## β-Si3N4(0001) with 6.0 NH2 and 6.0 NH per nm², etch step (*N)2SiF2 + HCOOH(g) → (*N)SiF2(OCHO) + *NH (HCOOH breaking the Si-N back bond; once the site has reacted with 1 HF; the site also has a dative bond to *NH2), 1.50 nm² cell
HSE06-D3(BJ)//r2SCAN+rVV10 results
remark: other bonds change too
calculated gap of the thin slab with its surface states (with the products adsorbed): 4.48 eV

## SiO2(0001) (α-quartz, bare, siloxane termination), reaction MeOH → OMe* + H* (dissociative adsorption), 1.44 nm² cell
r2SCAN+rVV10 results
remark: one edge is a state of the slab's back; the saddle covers only part of the step; the saddle may be that of another motion
calculated gap of the thin slab with its surface states (at the transition state): 5.51 eV

## Cl/Si(100)-(2×1) with Cl-Si-Si-Cl dimers, etch step (*Si)2(*SiCl)SiCl + HF(g) → (*Si)2SiClF + *SiHCl (HF breaking the Si-Si dimer bond), 1.18 nm² cell
HSE06-D3(BJ)//r2SCAN+rVV10 results
remark: its k-points omit Γ, so the gap may be too wide
calculated gap of the thin slab with its surface states (before the step): 1.95 eV
highest occupied level of the slab (before the step, relative to vacuum): -6.55 eV
lowest unoccupied level of the slab (before the step, relative to vacuum): -4.60 eV
calculated gap of the thin slab with its surface states (at the transition state): 1.98 eV
calculated gap of the thin slab with its surface states (with the products adsorbed): 1.98 eV

## H/Ge(100)-(2×1) with H-Ge-Ge-H dimers, etch step (*Ge)2GeF2 + HF(g) → (*Ge)GeF3 + *GeH (HF breaking the Ge-Ge back bond; once the site has reacted with 1 HF), 1.28 nm² cell
HSE06-D3(BJ)//r2SCAN+rVV10 results
remark: its k-points omit Γ, so the gap may be too wide
calculated gap of the thin slab with its surface states (before the step): 1.83 eV
highest occupied level of the slab (before the step, relative to vacuum): -5.45 eV
lowest unoccupied level of the slab (before the step, relative to vacuum): -3.62 eV
calculated gap of the thin slab with its surface states (at the transition state): 1.71 eV
calculated gap of the thin slab with its surface states (with the products adsorbed): 1.85 eV

## (100)-oriented Si0.5Ge0.5 with every surface dimer passivated as Si–OH and Ge–H, on alternate sides of the dimer row, etch step (*Ge)(*GeH)(*Si)Si(OH) + HBr(g) → (*Ge)(*GeH)SiBr(OH) + *SiH (HBr breaking the Si-Si back bond), at the Si that starts bonded to O at 1.66, Si at 2.36, Ge at 2.40 and Ge at 2.47 Å, whose 2.36 Å bond breaks, 1.22 nm² cell
HSE06-D3(BJ)//r2SCAN+rVV10 results
remark: its k-points omit Γ, so the gap may be too wide; one random arrangement of the alloy
calculated gap of the thin slab with its surface states (before the step): 1.89 eV
highest occupied level of the slab (before the step, relative to vacuum): -4.99 eV
lowest unoccupied level of the slab (before the step, relative to vacuum): -3.10 eV

## 4H-SiC(0001), with one H on each top Si atom, reaction Si-H* + Si2Cl6 → Si-Si(SiCl3)Cl2* + HCl (ligand exchange on a hydrogen-ended surface; SiCl3 = trichlorosilyl), 0.98 nm² cell
HSE06-D3(BJ)//r2SCAN+rVV10 results
remark: on the hexagonally stacked one of this polytype's two terraces
calculated gap of the thin slab with its surface states (before the step): 3.44 eV
highest occupied level of the slab (before the step, relative to vacuum): -6.52 eV
lowest unoccupied level of the slab (before the step, relative to vacuum): -3.08 eV
calculated gap of the thin slab with its surface states (at the transition state): 3.01 eV
calculated gap of the thin slab with its surface states (after the step, with any gaseous product gone): 3.41 eV
highest occupied level of the slab (after the step, with any gaseous product gone, relative to vacuum): -7.12 eV